Relaxed structures from a DFT study of these cases:
- triisobutylaluminium adsorbed on a full inhibitor layer of (dimethylamino)trimethylsilane (bound by SiMe3(NMe2) + H* → SiC3H9* + C2H7N; 0.7 per nm²) on methylated amorphous SiO2 (a model of SiOCH), with 2.8 Si-CH3 and 1.4 OH per nm²
- the reaction O-H* + Al(iBu)3 → O-Al(iBu)2* + isobutane (Al(iBu)3 = triisobutylaluminium) at a full inhibitor layer of (dimethylamino)trimethylsilane (bound by SiMe3(NMe2) + H* → SiC3H9* + C2H7N; 0.7 per nm²) on methylated amorphous SiO2 (a model of SiOCH), with 2.8 Si-CH3 and 1.4 OH per nm²
- the reaction O-[C3H9Si]* + Al(iBu)3 → O-Al(iBu)2* + [C3H9Si]iBu (Al(iBu)3 = triisobutylaluminium) at a full inhibitor layer of (dimethylamino)trimethylsilane (bound by SiMe3(NMe2) + H* → SiC3H9* + C2H7N; 0.7 per nm²) on methylated amorphous SiO2 (a model of SiOCH), with 2.8 Si-CH3 and 1.4 OH per nm²

They can include metastable forms and reference structures, such as a clean host or a free molecule. Learned potentials proposed many of the starting structures, and made any amorphous part.

A slab (AlC19H55O56Si30), relaxed in r2SCAN+rVV10 with the first 34 atoms held:
161
Lattice="12.0481 0 0 -0.1842 12.0409 0 0 0 30" pbc="T T F"
H 6.495 8.504 6
H 1.397 2.37 6.221
H 5.891 4.253 6.189
H 11.44 11.547 6.235
O 0.269 11.591 6.618
O 0.771 2.226 6.933
O 8.161 3.645 7.092
H 10.633 4.226 7.212
Si 6.606 3.958 7.436
Si 6.571 8.685 7.449
Si 0.771 0.764 7.654
O 7.192 10.182 7.744
H 2.94 4.14 7.884
Si 9.444 3.98 8.027
O 5.941 2.668 8.148
O 7.549 7.546 8.092
O 5.076 8.57 8.086
O 2.237 0.405 8.21
O 6.488 5.182 8.481
O 9.145 0.083 8.704
O 11.695 0.874 8.784
O 9.067 5.368 8.81
O 3.884 10.753 8.875
O 9.703 2.679 8.951
Si 7.654 6.183 8.968
Si 7.948 10.878 9.001
Si 3.326 0.06 9.346
Si 10.2 1.178 9.301
Si 4.285 9.267 9.312
O 8.806 9.659 9.647
O 2.968 8.441 9.835
O 6.863 11.426 10.101
O 5.329 9.28 10.562
O 2.308 11.819 10.685
Si 2.999 4.302 9.327
O 2.993 5.897 9.459
O 4.471 1.17 9.669
Si 5.358 2.531 9.667
O 4.368 3.756 9.98
O 1.799 3.597 10.161
O 7.327 6.422 10.527
Si 2.847 7.023 10.576
O 6.516 2.708 10.806
O 10.313 1.075 10.906
Si 9.219 9.481 11.21
O 1.405 6.798 11.284
O 11.723 3.244 11.525
O 10.716 9.981 11.478
O 4.135 7.027 11.576
Si 1.286 3.304 11.67
O 9.009 7.972 11.723
Si 7.108 11.482 11.719
O 9.048 3.176 11.785
Si 10.447 2.343 11.915
Si 4.969 8.397 11.908
O 7.839 0.908 12.032
Si 7.584 2.494 12.008
Si 7.679 7.07 11.954
Si 2.011 0.284 12.135
O 8.248 10.417 12.092
O 1.962 1.92 12.228
O 0.328 11.807 12.338
O 6.423 7.985 12.462
O 1.634 4.572 12.656
Si 1.119 6.125 12.736
Si 11.454 10.573 12.785
O 5.93 11.19 12.797
O 3.985 9.228 12.883
O 7.951 5.985 13.112
O 11.636 6.2 13.275
O 0.287 9.332 13.321
O 2.742 11.589 13.261
O 10.754 1.811 13.403
O 7.14 2.882 13.532
O 1.919 7.129 13.751
O 10.435 11.212 13.89
Si 3.358 10.254 13.968
Si 10.263 0.671 14.442
Si 1.137 8.434 14.371
Si 5.944 11.33 14.454
O 8.676 0.914 14.592
Si 8.135 6.326 14.713
H 6.618 8.311 14.729
O 6.074 0.874 14.795
Si 7.364 1.857 14.793
Si 11.157 6.529 14.834
O 9.617 7.026 14.842
H 8.067 10.039 14.769
O 2.276 9.459 14.9
H 3.541 4.405 14.994
O 4.53 10.715 14.964
H 5.302 4.371 15.061
H 5.829 6.789 15.057
C 6.725 7.38 15.262
H 1.988 0.596 15.353
O 0.049 7.782 15.387
C 7.31 10.51 15.398
H 10.744 4.223 15.526
C 4.394 4.261 15.662
H 0.405 4.64 15.69
O 8.074 5.03 15.653
H 1.627 2.266 15.788
C 11.435 5.01 15.837
O 10.932 0.919 15.869
H 4.35 3.226 16.02
H 7.817 11.246 16.018
H 6.887 9.764 16.063
C 1.703 1.249 16.181
H 6.748 7.588 16.335
H 4.399 6.258 16.417
C 7.503 2.442 16.541
H -0.01 10.317 16.606
H 8.461 2.93 16.73
H 6.614 3.014 16.834
C 4.357 5.244 16.831
H 2.523 1.232 16.903
H 11.289 5.192 16.903
H 2.186 5.369 16.926
Si 0.103 0.723 16.968
H 7.474 1.54 17.158
Al 7.443 4.909 17.267
C -0.084 10.974 17.476
C 3.029 5.124 17.577
H 9.761 6.766 17.669
H 5.909 11.28 17.655
H 4.827 1.442 17.832
C 5.549 5.075 17.788
H 3.374 11.217 17.832
H 2.886 4.103 17.945
H 11.034 10.723 17.993
H 11.761 2.889 18.087
H 0.747 10.73 18.141
C 11.745 1.842 18.401
H 5.369 4.176 18.402
H 2.995 5.798 18.436
H 9.622 4.348 18.464
H 5.525 5.89 18.528
H 7.543 7.563 18.474
C 8.823 5.079 18.649
C 9.442 6.493 18.684
C 5.962 11.238 18.745
H 10.753 1.627 18.808
C 4.902 1.364 18.922
C 3.464 11.231 18.923
H 6.003 10.185 19.033
C 8.418 7.535 19.131
H 8.85 8.539 19.141
H 6.897 11.71 19.059
H 0.421 1.73 19.212
H 5.81 1.888 19.232
H 11.435 5.835 19.257
H 3.447 10.195 19.267
H 2.585 11.737 19.329
C 4.748 11.939 19.344
H 4.048 1.891 19.354
H 8.436 4.843 19.65
C 10.675 6.55 19.583
H 11.127 7.546 19.583
H 8.058 7.311 20.14
H 4.824 11.898 20.437
H 10.405 6.298 20.612

A slab (AlC15H45O56Si30), relaxed in r2SCAN+rVV10 with the first 34 atoms held:
147
Lattice="12.0481 0 0 -0.1842 12.0409 0 0 0 30" pbc="T T F"
H 6.495 8.504 6
H 1.397 2.37 6.221
H 5.891 4.253 6.189
H 11.44 11.547 6.235
O 0.269 11.591 6.618
O 0.771 2.226 6.933
O 8.161 3.645 7.092
H 10.633 4.226 7.212
Si 6.606 3.958 7.436
Si 6.571 8.685 7.449
Si 0.771 0.764 7.654
O 7.192 10.182 7.744
H 2.94 4.14 7.884
Si 9.444 3.98 8.027
O 5.941 2.668 8.148
O 7.549 7.546 8.092
O 5.076 8.57 8.086
O 2.237 0.405 8.21
O 6.488 5.182 8.481
O 9.145 0.083 8.704
O 11.695 0.874 8.784
O 9.067 5.368 8.81
O 3.884 10.753 8.875
O 9.703 2.679 8.951
Si 7.654 6.183 8.968
Si 7.948 10.878 9.001
Si 3.326 0.06 9.346
Si 10.2 1.178 9.301
Si 4.285 9.267 9.312
O 8.806 9.659 9.647
O 2.968 8.441 9.835
O 6.863 11.426 10.101
O 5.329 9.28 10.562
O 2.308 11.819 10.685
Si 3.002 4.302 9.326
O 2.999 5.897 9.455
O 4.471 1.169 9.669
Si 5.357 2.53 9.666
O 4.369 3.755 9.981
O 1.8 3.597 10.157
O 7.328 6.42 10.527
Si 2.848 7.022 10.573
O 6.519 2.705 10.798
O 10.313 1.073 10.906
Si 9.221 9.481 11.209
O 1.404 6.793 11.276
O 11.726 3.244 11.525
O 10.718 9.981 11.482
O 4.134 7.027 11.576
Si 1.289 3.304 11.667
O 9.01 7.972 11.72
Si 7.109 11.48 11.722
O 9.05 3.177 11.768
Si 10.448 2.345 11.912
Si 4.969 8.397 11.908
O 7.83 0.909 12.049
Si 7.586 2.499 12.001
Si 7.68 7.07 11.953
Si 2.006 0.283 12.134
O 8.254 10.419 12.091
O 1.962 1.919 12.224
O 0.323 11.808 12.347
O 6.422 7.981 12.46
O 1.644 4.57 12.652
Si 1.126 6.123 12.73
Si 11.441 10.581 12.796
O 5.942 11.167 12.806
O 3.987 9.227 12.885
O 7.958 5.99 13.114
O 11.647 6.186 13.28
O 0.264 9.338 13.347
O 2.738 11.586 13.255
O 10.744 1.823 13.405
O 7.15 2.914 13.519
O 1.924 7.137 13.737
O 10.411 11.229 13.886
Si 3.356 10.255 13.966
Si 1.137 8.432 14.372
Si 10.254 0.689 14.451
Si 5.929 11.354 14.458
O 8.672 0.957 14.632
O 6.048 0.909 14.731
Si 8.15 6.344 14.711
H 6.773 8.41 14.717
Si 7.341 1.886 14.781
Si 11.175 6.514 14.841
O 9.64 7.018 14.844
H 3.554 4.659 14.879
O 2.278 9.455 14.896
H 8.087 10.15 14.94
H 5.309 4.543 15.001
H 5.859 6.955 15.032
O 4.519 10.73 14.962
H 2 0.764 15.222
C 6.797 7.471 15.248
O 0.07 7.762 15.397
H 10.748 4.21 15.533
C 7.266 10.602 15.497
H 1.59 2.43 15.625
C 4.378 4.46 15.569
H 0.408 4.626 15.729
O 8.051 5.06 15.661
O 10.952 0.916 15.868
H 4.277 3.42 15.9
C 11.436 4.998 15.851
C 1.719 1.428 16.041
H 6.823 9.853 16.147
H 7.697 11.373 16.133
H 6.832 7.674 16.322
H 4.452 6.435 16.378
C 7.383 2.483 16.53
H 0.29 10.443 16.636
H 2.568 1.462 16.729
H 6.497 3.091 16.742
H 8.34 2.946 16.778
C 4.346 5.414 16.761
H 2.185 5.656 16.777
Si 0.184 0.844 16.913
H 11.27 5.19 16.912
H 7.284 1.594 17.158
Al 7.395 4.952 17.266
C 2.986 5.347 17.454
C 0.165 11.122 17.483
H 9.757 6.735 17.709
H 2.772 4.326 17.788
C 5.495 5.162 17.752
H 11.74 3.009 17.997
H 11.324 10.802 18.032
H 1.031 10.99 18.137
C 11.82 1.973 18.334
H 5.263 4.244 18.32
H 2.953 6 18.33
H 9.55 4.309 18.461
H 5.475 5.945 18.525
H 7.556 7.571 18.523
C 8.771 5.059 18.658
C 9.427 6.454 18.719
H 10.873 1.696 18.803
H 0.547 1.934 19.103
C 8.429 7.513 19.18
H 8.885 8.505 19.208
H 11.4 5.732 19.289
C 10.659 6.463 19.622
H 11.138 7.445 19.639
H 8.376 4.815 19.654
H 8.062 7.281 20.184
H 10.377 6.204 20.647

A slab (C7H28O56Si30), relaxed in r2SCAN+rVV10 with the first 34 atoms held:
121
Lattice="12.0481 0 0 -0.1842 12.0409 0 0 0 27.5" pbc="T T F"
H 6.495 8.504 6
H 1.397 2.37 6.221
H 5.891 4.253 6.189
H 11.44 11.547 6.235
O 0.269 11.591 6.618
O 0.771 2.226 6.933
O 8.161 3.645 7.092
H 10.633 4.226 7.212
Si 6.606 3.958 7.436
Si 6.571 8.685 7.449
Si 0.771 0.764 7.654
O 7.192 10.182 7.743
H 2.94 4.14 7.884
Si 9.444 3.98 8.027
O 5.941 2.668 8.148
O 7.549 7.546 8.092
O 5.076 8.57 8.086
O 2.237 0.405 8.21
O 6.488 5.182 8.481
O 9.145 0.083 8.704
O 11.695 0.874 8.784
O 9.067 5.368 8.81
O 3.884 10.753 8.875
O 9.703 2.679 8.951
Si 7.654 6.183 8.968
Si 7.948 10.878 9
Si 3.326 0.06 9.347
Si 10.2 1.178 9.301
Si 4.285 9.267 9.312
O 8.806 9.659 9.647
O 2.968 8.441 9.835
O 6.863 11.426 10.101
O 5.329 9.28 10.562
O 2.308 11.819 10.685
Si 3.016 4.299 9.331
O 3.014 5.894 9.466
O 4.473 1.164 9.664
Si 5.368 2.515 9.67
O 4.383 3.745 9.99
O 1.802 3.604 10.155
O 7.304 6.467 10.514
Si 2.85 7.023 10.579
O 6.539 2.632 10.808
O 10.325 1.086 10.904
Si 9.201 9.484 11.213
O 1.409 6.787 11.29
O 11.729 3.255 11.547
O 10.678 10.036 11.479
O 4.136 7.031 11.582
Si 1.3 3.315 11.67
O 9.02 7.97 11.72
Si 7.091 11.468 11.715
Si 10.471 2.325 11.937
O 9.045 3.151 11.882
Si 7.675 7.093 11.949
Si 4.97 8.4 11.916
Si 7.579 2.413 12.038
Si 2.006 0.296 12.13
O 7.931 0.848 12.057
O 8.173 10.351 12.098
O 1.974 1.93 12.214
O 0.315 11.84 12.336
O 6.41 7.966 12.517
O 1.681 4.572 12.653
O 5.862 11.271 12.746
Si 1.155 6.121 12.754
Si 11.434 10.611 12.784
O 3.979 9.247 12.867
O 7.999 5.96 13.027
O 0.283 9.36 13.272
O 2.738 11.615 13.256
O 10.774 1.81 13.426
O 11.693 6.131 13.356
O 7.068 2.76 13.538
H 9.213 3.891 13.737
O 1.928 7.169 13.744
O 10.411 11.237 13.891
Si 3.357 10.279 13.953
Si 1.134 8.482 14.337
Si 5.961 11.252 14.413
Si 10.32 0.695 14.514
O 9.178 4.286 14.619
Si 8.497 5.773 14.568
H 7.067 9.122 14.682
H 8.273 10.398 14.748
O 8.762 0.996 14.806
O 6.213 0.733 14.936
Si 7.377 1.86 14.904
Si 11.289 6.501 14.93
O 9.697 6.822 14.947
O 2.266 9.498 14.875
O 4.526 10.717 14.951
C 7.265 10.129 15.051
H 2.256 1.091 15.229
H 1.451 2.656 15.359
H 6.238 5.427 15.433
O 0.051 7.871 15.373
C 7.092 6.043 15.717
H 6.783 7.089 15.665
H 11.381 4.204 15.791
O 11.143 0.862 15.864
C 1.795 1.791 15.93
H 0.853 5.079 16.083
C 11.812 5.163 16.077
H 7.215 10.111 16.143
C 7.262 2.761 16.497
H 2.582 2.13 16.608
H 6.342 3.342 16.565
H 0.876 10.669 16.628
H 8.113 3.412 16.679
H 7.353 5.825 16.753
Si 0.396 1 16.872
H 11.497 5.399 17.096
H 7.229 2 17.28
C 0.672 11.341 17.463
H 11.639 3.06 18
H -0.128 10.899 18.062
H 1.575 11.373 18.078
C 11.908 2.05 18.312
H 11.04 1.607 18.807
H 0.66 2.129 19.051

A slab (AlC19H55O56Si30), relaxed in r2SCAN+rVV10 with the first 34 atoms held:
161
Lattice="12.0481 0 0 -0.1842 12.0409 0 0 0 30" pbc="T T F"
H 6.495 8.504 6
H 1.397 2.37 6.221
H 5.891 4.253 6.189
H 11.44 11.547 6.235
O 0.269 11.591 6.618
O 0.771 2.226 6.933
O 8.161 3.645 7.092
H 10.633 4.226 7.212
Si 6.606 3.958 7.436
Si 6.571 8.685 7.449
Si 0.771 0.764 7.654
O 7.192 10.182 7.744
H 2.94 4.14 7.884
Si 9.444 3.98 8.027
O 5.941 2.668 8.148
O 7.549 7.546 8.092
O 5.076 8.57 8.086
O 2.237 0.405 8.21
O 6.488 5.182 8.481
O 9.145 0.083 8.704
O 11.695 0.874 8.784
O 9.067 5.368 8.81
O 3.884 10.753 8.875
O 9.703 2.679 8.951
Si 7.654 6.183 8.968
Si 7.948 10.878 9.001
Si 3.326 0.06 9.346
Si 10.2 1.178 9.301
Si 4.285 9.267 9.312
O 8.806 9.659 9.647
O 2.968 8.441 9.835
O 6.863 11.426 10.101
O 5.329 9.28 10.562
O 2.308 11.819 10.685
Si 3.014 4.299 9.331
O 3.007 5.893 9.471
O 4.472 1.164 9.662
Si 5.366 2.515 9.668
O 4.384 3.746 9.989
O 1.802 3.599 10.154
O 7.305 6.466 10.516
Si 2.847 7.024 10.583
O 6.54 2.628 10.802
O 10.326 1.088 10.905
Si 9.207 9.482 11.21
O 1.406 6.796 11.297
O 11.731 3.257 11.548
O 10.687 10.029 11.467
O 4.136 7.031 11.583
Si 1.302 3.317 11.671
O 9.022 7.969 11.719
Si 7.096 11.467 11.713
Si 10.469 2.331 11.934
O 9.044 3.156 11.869
Si 4.97 8.399 11.916
Si 7.581 2.416 12.03
Si 7.677 7.094 11.95
Si 2.009 0.299 12.133
O 7.931 0.849 12.062
O 8.181 10.352 12.094
O 1.977 1.932 12.215
O 0.317 11.842 12.335
O 6.411 7.967 12.517
O 1.69 4.578 12.647
O 5.866 11.259 12.741
Si 1.157 6.123 12.76
Si 11.426 10.618 12.776
O 3.972 9.245 12.864
O 8.005 5.962 13.03
O 0.269 9.37 13.287
O 2.743 11.619 13.261
O 10.757 1.826 13.428
O 11.7 6.121 13.374
O 7.066 2.765 13.527
O 1.927 7.181 13.744
H 9.225 3.887 13.78
O 10.378 11.25 13.853
Si 3.355 10.278 13.951
Si 1.127 8.489 14.342
Si 5.969 11.248 14.405
Si 10.319 0.703 14.511
Si 8.492 5.784 14.576
O 9.156 4.29 14.655
H 8.28 10.385 14.677
O 8.76 1.018 14.836
H 7.062 9.12 14.76
O 6.209 0.732 14.918
Si 7.363 1.871 14.896
Si 11.291 6.492 14.946
O 9.701 6.824 14.947
O 2.26 9.508 14.881
O 4.537 10.701 14.945
C 7.288 10.147 15.052
H 6.202 5.516 15.389
O 0.053 7.868 15.38
C 7.079 6.08 15.711
H 6.818 7.14 15.687
O 11.187 0.832 15.841
H 11.464 4.181 15.786
H 3.563 0.757 16.009
C 11.808 5.163 16.108
H 7.299 10.202 16.144
H 0.85 5.149 16.191
H 6.322 3.469 16.431
H 10.172 10.015 16.42
C 7.186 2.806 16.465
H 8.069 3.387 16.715
H 7.308 5.821 16.745
H 2.304 1.586 16.932
C 3.345 1.252 16.957
H 3.972 2.147 17.006
H 11.408 5.359 17.106
H 8.69 8.236 17.192
H 7.004 2.078 17.257
H 2.012 10.569 17.27
Al 11.279 0.09 17.391
C 10.518 10.263 17.433
H 5.359 10.861 17.419
H 1.557 8.163 17.523
H 11.4 9.625 17.58
H 10.456 2.878 17.845
H 6.154 0.264 18.234
C 9.03 8.386 18.218
H 8.552 10.464 18.313
C 2.268 10.713 18.328
C 5.246 11.489 18.305
Si 3.677 0.114 18.408
H 9.886 7.722 18.38
H 3.691 9.113 18.417
H 0.614 1.907 18.502
C 9.446 9.837 18.452
H 8.964 1.013 18.574
C 1.75 8.245 18.594
C 11.725 1.403 18.768
C 10.598 2.451 18.847
H 1.339 11.008 18.841
H 2.124 7.28 18.949
H 8.229 8.082 18.899
C 2.739 9.366 18.903
H 0.793 8.432 19.089
H 5.51 10.89 19.18
C 9.283 1.8 19.272
H 8.471 2.528 19.327
H 11.881 4.081 19.487
H 11.887 0.964 19.76
C 10.953 3.595 19.793
H 10.165 4.353 19.822
C 9.931 10.026 19.886
C 3.48 1.095 19.995
H 4.165 1.947 20.005
H 2.465 1.489 20.093
H 10.827 9.424 20.063
H 10.188 11.068 20.094
H 9.386 1.335 20.257
C 2.978 9.451 20.407
H 9.173 9.717 20.608
H 3.74 10.189 20.662
H 11.093 3.218 20.81
H 3.3 8.487 20.81
H 3.688 0.495 20.883
H 2.055 9.736 20.922

A slab (AlC12H37O56Si29), relaxed in r2SCAN+rVV10 with the first 34 atoms held:
135
Lattice="12.0481 0 0 -0.1842 12.0409 0 0 0 30" pbc="T T F"
H 6.495 8.504 6
H 1.397 2.37 6.221
H 5.891 4.253 6.189
H 11.44 11.547 6.235
O 0.269 11.591 6.618
O 0.771 2.226 6.933
O 8.161 3.645 7.092
H 10.633 4.226 7.212
Si 6.606 3.958 7.436
Si 6.571 8.685 7.449
Si 0.771 0.764 7.654
O 7.192 10.182 7.744
H 2.94 4.14 7.884
Si 9.444 3.98 8.027
O 5.941 2.668 8.148
O 7.549 7.546 8.092
O 5.076 8.57 8.086
O 2.237 0.405 8.21
O 6.488 5.182 8.481
O 9.145 0.083 8.704
O 11.695 0.874 8.784
O 9.067 5.368 8.81
O 3.884 10.753 8.875
O 9.703 2.679 8.951
Si 7.654 6.183 8.968
Si 7.948 10.878 9.001
Si 3.326 0.06 9.346
Si 10.2 1.178 9.301
Si 4.285 9.267 9.312
O 8.806 9.659 9.647
O 2.968 8.441 9.835
O 6.863 11.426 10.101
O 5.329 9.28 10.562
O 2.308 11.819 10.685
Si 3.019 4.297 9.331
O 3.018 5.892 9.47
O 4.474 1.163 9.663
Si 5.37 2.513 9.672
O 4.386 3.743 9.991
O 1.803 3.601 10.151
O 7.303 6.462 10.517
Si 2.85 7.024 10.58
O 6.538 2.623 10.816
O 10.325 1.086 10.903
Si 9.202 9.475 11.209
O 1.406 6.793 11.285
O 11.727 3.26 11.54
O 10.687 10.012 11.454
O 4.13 7.037 11.589
Si 1.297 3.317 11.666
O 9.015 7.963 11.721
Si 7.096 11.464 11.715
Si 10.471 2.328 11.933
O 9.045 3.152 11.876
Si 4.965 8.406 11.92
Si 7.583 2.407 12.043
Si 7.668 7.091 11.953
Si 2.001 0.3 12.129
O 7.939 0.842 12.064
O 8.179 10.347 12.095
O 1.968 1.933 12.214
O 0.309 11.838 12.315
O 6.404 7.968 12.518
O 1.684 4.577 12.644
Si 1.156 6.123 12.747
O 5.866 11.265 12.744
Si 11.433 10.604 12.756
O 3.971 9.257 12.869
O 7.986 5.966 13.043
O 11.695 6.134 13.347
O 0.29 9.365 13.264
O 2.724 11.625 13.265
O 10.774 1.813 13.419
O 7.086 2.748 13.549
O 1.932 7.171 13.737
H 9.222 3.899 13.754
O 10.389 11.223 13.844
Si 3.35 10.291 13.956
Si 1.138 8.484 14.327
Si 5.969 11.24 14.41
Si 10.352 0.683 14.503
O 9.171 4.293 14.635
Si 8.495 5.782 14.581
H 7.059 9.098 14.654
H 8.271 10.369 14.748
O 8.803 1.004 14.845
O 6.251 0.716 14.941
Si 7.405 1.852 14.917
Si 11.293 6.495 14.923
O 9.704 6.828 14.944
O 2.255 9.51 14.882
O 4.524 10.727 14.95
C 7.259 10.098 15.04
O 0.051 7.875 15.359
H 6.224 5.513 15.465
O 11.281 0.774 15.796
H 11.444 4.187 15.765
C 7.115 6.07 15.757
H 6.863 7.133 15.76
H 2.142 1.427 16.127
H 0.88 5.108 16.068
C 11.836 5.159 16.062
H 7.204 10.062 16.131
C 7.274 2.767 16.502
H 6.405 3.424 16.521
H 10.358 9.693 16.518
H 8.165 3.349 16.721
H 7.384 5.794 16.778
H 4.278 0.513 17.001
Al 11.652 11.732 17.014
H 11.515 5.367 17.085
C 2.263 1.302 17.212
H 4.213 2.265 17.209
H 2.021 11.17 17.224
H 7.136 2.02 17.288
C 10.348 10.334 17.415
H 9.355 10.807 17.389
C 3.759 1.32 17.52
H 0.506 2.527 17.62
H 2.022 3.424 17.633
C 1.435 12.011 17.627
H 9.518 7.711 17.748
C 1.562 2.47 17.898
H 0.016 8.206 17.868
H 3.927 1.202 18.595
C 9.385 8.348 18.627
H 8.385 8.785 18.566
C 10.462 9.433 18.652
H 1.506 11.897 18.718
C 11.846 8.795 18.762
H 0.583 9.548 18.861
H 1.623 2.363 18.986
H 9.426 7.716 19.518
H 10.302 10.048 19.546
H 11.909 8.134 19.629
